| formula | symmetry | case | functional | remark | isotropic ⁷⁵As hyperfine coupling a [MHz] | axial ⁷⁵As hyperfine coupling b (A∥ = a + 2b) [MHz] |
|---|---|---|---|---|---|---|
| zincblende gallium(III) arsenide | F-43m, no. 216 | (O(As) + V(Ga)) complex, charge -1, spin 1/2, about Cs symmetry, nucleus: As with 4 Ga at 2.45 to 2.47 Å, 4.16 Å from the atom with the most spin, mean of 2 alike, the lower in isotropic coupling's size of 2 such | DD-PBE0 on HSE06 geometries | the isotropic part lacks core polarization | 5.85 | 8.55 |